- AlTe (P6_3/mmc): r2SCAN, averaged at 300 K direction-averaged hole mass 0.39 m_e
- cristobalite-type BAsO4: a calculation of effective masses (r2SCAN on HSE06's structure, without spin-orbit coupling) direction-averaged hole mass 3.16 m_e, m*_DOS,e 0.66 m_e, effective electron mass m_n* in the direction of lowest mass 0.62 m_e, electron effective mass in the heaviest direction 0.70 m_e, energy separation to the next conduction band at the CBM 3.06 eV, hole density-of-states effective mass 9.32 m_e